{"formula": "CaFeSnF6", "sg": "P42nm", "case": "119Sn Mössbauer spectrum", "xc": "DFT (r2SCAN)", "isomer shift against CaSnO3 or SnO2 (Sn) [mm/s]": 4.25, "quadrupole splitting (Sn) [mm/s]": 0.78, "field gradient Vzz (Sn) [×10²¹ V/m²]": -8.89, "field gradient's asymmetry (Sn)": 0.59}